First-principles data

rev-vdW-DF2 predicts that Al(CH3CH(CH2)CH3)2(Cp)* → Al(CH3CH(CH2)CH3)(Cp)* + CH3CH(CH2)CH3* on the Al/Co-terminated CoAl(110) surface (remark: this method missed its lab check) has a forward barrier E_a,fwd, referenced to the adsorbed reactant of 0.36 eV and a saddle-point energy with respect to the gaseous reactant of -2.64 eV.